DFT results

amorphous SiO₂ with 4.1×10¹⁴ OH/cm², reaction EtOH → OEt* + H* (by O-H scission, opening one of the surface's Si-O bonds; EtOH = ethanol), 1.45 nm² supercell, gas pressure 10 Pa by transition-state theory on r²SCAN+rVV10 (remark: this method missed its lab check on sticking probabilities; a lower path may exist; one patch of a glass that a learned potential made; the product can fall back, so it assumes a further step that takes 1 s; the slab has a lower form; with estimated vibrations) -> log10 of the net turnover frequency in s⁻¹ at 150 °C, neglecting competing reactions -4.1, log10 of the net turnover frequency in s⁻¹ at 250 °C, neglecting competing reactions -4.8, log10 of the net turnover frequency in s⁻¹ at 350 °C, neglecting competing reactions -6.1, log10 of the net turnover frequency in s⁻¹ at 450 °C, neglecting competing reactions -7.1